Calculated properties

Within HSE06, interstitial H near the interface of amorphous Al2O3 on amorphous Si3N4 (4.0 Å into the amorphous Si3N4 from interface 2, bonded to 1 N at charge +1, bonded to 1 N at charge -1) (remark: one site in one model; a metastable level; the H stays a proton, with its electrons on the stack's own atoms; this method missed its lab check; includes rebonding) is found to have a vertical level above valence band of amorphous Si3N4 (charge 0 to -1) of 1.77 eV, a relaxation energy after the vertical transition (charge 0 to -1) of 1.30 eV and a mass-weighted displacement ΔQ between the charge states (0/-1) of 6.1 amu^½ Å.